compound	system	functional	remark	result
amorphous SiO2 film surface with an areal OH density of 4.1/nm²	(cyclopentadienyl)tris(dimethylamido)hafnium adsorbed on a full inhibitor layer of octylphosphonic acid (bound by OctPO3H2 + OH* → PC8H18O3* + H2O; 4.1 per nm²), surface cell area 1.45 nm²	transition-state theory on ωB97M-V//r²SCAN+rVV10	not checked against measurements; one patch of a glass that a learned potential made; the slab has a lower form; with estimated vibrations	log10 of the rate coefficient for molecular desorption in s⁻¹ at 150 °C 11.1; log10 of the rate coefficient for molecular desorption in s⁻¹ at 250 °C 12.6
amorphous HfO2 at an OH density of 6.7 per nm² with adsorbed Mo(cht)(CO)2*, formed by loss of CO from Mo(cht)(CO)3	reaction Mo(cht)(CO)2* + H2 → MoH(cht)(CO)2* + H* (with that H on an atom that held the fragment, with further changes of bonds), cell footprint 1.19 nm², gas pressure set to 10 Pa	transition-state theory on optB88-vdW//r²SCAN+rVV10	not checked against measurements; one patch of a glass that a learned potential made; other bonds change too; the precursor's own reaction is doubtful; the product can fall back, so it assumes a further step that takes 1 s; the reference surface relaxed to a lower form; the saddle may be that of another motion; the surface rearranged as it relaxed; with estimated vibrations	log10 of the net rate per site in s⁻¹ at 150 °C, ignoring competing reactions -17.1; log10 of the net rate per site in s⁻¹ at 250 °C, ignoring competing reactions -15.9; log10 of the net rate per site in s⁻¹ at 350 °C, ignoring competing reactions -15.1; log10 of the net rate per site in s⁻¹ at 450 °C, ignoring competing reactions -14.5
pristine Ru(0001)	reaction [C4H9S]* + HfCp2Me2 → Me* + [C4H9S]Hf(C5H5)2Me (HfCp2Me2 = bis(cyclopentadienyl)dimethylhafnium) at a full inhibitor layer of butanethiol (bound by BuSH → C4H9S* + ½ H2; 5.7 per nm²), cell footprint 1.57 nm², gas pressure set to 10 Pa	transition-state theory on r²SCAN+rVV10	not checked against measurements; an inhibitor lifts off the surface, over an unknown barrier; from a constrained structure, not a true saddle; with estimated vibrations	log10 of the frequency factor for reaction of the adsorbed molecule in s⁻¹ at 250 °C 10.6; lg(k/s⁻¹) for the reaction starting from the adsorbed state, 250 °C -51.2
amorphous Al2O3 film surface with an areal OH density of 7.2/nm²	reaction [C2H5O]* + MoF6 → F* + [C2H5O]MoF5 at a full inhibitor layer of ethanol (bound by EtOH + OH* → C2H5O* + H2O; 5.4 per nm²), less one molecule per cell,, cell footprint 1.11 nm², gas pressure set to 10 Pa	transition-state theory on rev-vdW-DF2//r²SCAN+rVV10	not checked against measurements; from a constrained structure, not a true saddle; one patch of a glass that a learned potential made; the slab has a lower form; with estimated vibrations	log10 of the net rate per site in s⁻¹ at 250 °C, ignoring competing reactions 0.7; log10 of the net rate per site in s⁻¹ at 400 °C, ignoring competing reactions 0.2; log10 of the net rate per site in s⁻¹ at 550 °C, ignoring competing reactions 0.0
bare Cu(111)	(cyclopentadienyl)tris(dimethylamido)hafnium adsorbed on a full inhibitor layer of octylphosphonic acid (bound by OctPO3H2 → PC8H18O3* + ½ H2; 5.4 per nm²), less one molecule per cell,, 1.48 nm² cell	transition-state theory on optB88-vdW//r²SCAN+rVV10	not checked against measurements; the reference layer relaxed to a lower form; with estimated vibrations	log10 of the rate coefficient for molecular desorption in s⁻¹ at 150 °C 10.7; log10 of the rate coefficient for molecular desorption in s⁻¹ at 250 °C 12.3
bare W(110)	reaction Ru(acac)3 → Ru(acac)2* + acac* (Ru(acac)3 = tris(acetylacetonato)ruthenium), 1.48 nm² cell, gas at 10 Pa	transition-state theory on optB88-vdW//r²SCAN+rVV10	r2SCAN+rVV10 missed its lab check on sticking probabilities; a higher saddle may lie on the way; a lower path may exist; a structure isn't fully relaxed	log10 of the reverse rate constant in s⁻¹ at 250 °C 3.1
amorphous Si3N4 with 4.3 NH2 and 4.3 NH per 100 Å² of surface	bis(N,N'-diisopropylacetamidinato)manganese adsorbed, surface cell area 2.33 nm²	optB88-vdW//r²SCAN+rVV10	not checked against measurements; one patch of a glass that a learned potential made; the adsorbed molecule has a nearly broken bond; the slab has a lower form	ΔE_ads for the molecularly adsorbed state (negative = stable) -1.47 eV
clean TiSi2(001) with the C54 structure	reaction C2H3O2* + H2O → AcOH + OH* at a full inhibitor layer of acetic acid (bound by AcOH → C2H3O2* + H*; 3.2 per nm²), surface cell area 1.57 nm²	r²SCAN+rVV10	this method missed its lab check on layers' densities and losses; includes a rearrangement of the surface; the slab has a lower form	activation barrier relative to the adsorbed state 0.72 eV
4H-SiC(0001), with one OH on each top Si atom	reaction O-H* + HfCp(NMe2)3 → O-Hf(NMe2)3* + CpH (HfCp(NMe2)3 = (cyclopentadienyl)tris(dimethylamido)hafnium), 0.98 nm² cell	r²SCAN+rVV10	on the hexagonally stacked one of this polytype's two terraces; the saddle may be that of another motion	H–C separation at the saddle point for the bond that forms 1.12 Å; Hf–O separation at the saddle point for the bond that forms 3.13 Å; d_TS(O–H) of the bond cleaved in the reaction 1.99 Å; lower bound on ν_imag of the transition state 24 1/cm
bare TiN(100)	reaction [CH3O3S]* + Mo(CO)6 → [CH3O3S]Mo(CO)5* + CO at a full inhibitor layer of methanesulfonic acid (bound by MeSO3H → CH3SO3* + ½ H2; 5.6 per nm²), 1.78 nm² cell	optB88-vdW//r²SCAN+rVV10	not checked against measurements	E_TS − E(separated reactants) 0.97 eV; activation barrier relative to the adsorbed state 1.44 eV; ΔE_r for forming the adsorbed products from the non-interacting reactants 0.65 eV; overall reaction energy, separated reactants to separated products 0.67 eV
MoO3 (amorphous, OH: 4.1 nm⁻², Mo native oxide model) vs SiO2 (amorphous, OH: 4.1 nm⁻²)	initial uptake of bis(cyclopentadienyl)ruthenium with no inhibitor, gas-phase precursor at a pressure of 10 Pa	transition-state theory on r²SCAN+rVV10 (no better than guessing on published processes)	this method missed its lab check on sticking probabilities; first steps on ideal surfaces, not a film's selectivity; one patch of a glass that a learned potential made; the slab has a lower form; this approach missed its lab check on selectivity; uptake on oxidised Mo is rough	decimal log of the ratio of uptake rates on oxidized Mo and on SiO2 at 250 °C 6.1; decimal log of the ratio of uptake rates on oxidized Mo and on SiO2 at 350 °C 4.5
hydroxylated wurtzite ZnO(0001), with 5.6 bridging OH per nm²	reaction MoF6 → MoF5* + F*, 1.08 nm² cell, gas at 10 Pa	transition-state theory on rev-vdW-DF2//r²SCAN+rVV10	this method missed its lab check on sticking probabilities; other bonds change too; the polar slab has an unscreened field	log10 of the reverse rate constant in s⁻¹ at 250 °C 8.3
bare WC(0001), ending in W	reaction Ru(dmbd)(CO)3 → C9H9O3Ru* + H* (by C-H scission; Ru(dmbd)(CO)3 = tricarbonyl(2,3-dimethylbutadiene)ruthenium), 0.88 nm² cell	RPBE//r²SCAN+rVV10	not checked against measurements	reaction energy before product desorption, relative to the separated reactants, with the surface annealed -2.98 eV
rutile SnO2(110) bearing 4.7 on-top (terminal) OH and 4.7 bridging OH per square nanometre	reaction O-[C3H9Si]* + MoCl5 → O-MoCl4* + [C3H9Si]Cl at a full inhibitor layer of (dimethylamino)trimethylsilane (bound by SiMe3(NMe2) + H* → SiC3H9* + C2H7N; 2.3 per nm²), less one molecule per cell,, surface cell area 1.29 nm²	HSE06-D3(BJ)//r²SCAN+rVV10	not checked against measurements; sensitive to the slab's thickness	ΔE_r for forming the adsorbed products from the non-interacting reactants -1.88 eV; overall reaction energy, separated reactants to separated products -1.06 eV
hydroxylated monoclinic ZrO2(-111), with 4.5 bridging OH per nm², carrying the product of Ru(chd)(CO)3 → Ru(chd)(CO)2* + CO	reaction Ru(chd)(CO)2* + H2 → RuH(CO)2(chd·H)*, surface cell area 1.33 nm²	ωB97M-V//r²SCAN+rVV10	not checked against measurements; other bonds change too; the reference surface relaxed to a lower form; the saddle may be that of another motion	E_TS − E(separated reactants) 0.68 eV
disordered RuO2 layer on Ru(0001), with 3.8 OH per nm² (a model of ruthenium's native oxide)	HfCl4 adsorbed on a full inhibitor layer of pyridine (bound by pyridine → pyridine*; 1.9 per nm²), 1.57 nm² cell	transition-state theory on r²SCAN+rVV10	not checked against measurements; one patch of a glass that a learned potential made; the reference layer relaxed to a lower form; with estimated vibrations	activation energy for molecular desorption from the Arrhenius equation at 250 °C 2.86 eV; log₁₀ of the Arrhenius prefactor for desorption of the intact molecule, in s⁻¹, at 250 °C 18.7; log10 of the rate coefficient for molecular desorption in s⁻¹ at 150 °C -15.4; log10 of the rate coefficient for molecular desorption in s⁻¹ at 250 °C -8.8; log10 of the rate coefficient for molecular desorption in s⁻¹ at 350 °C -4.4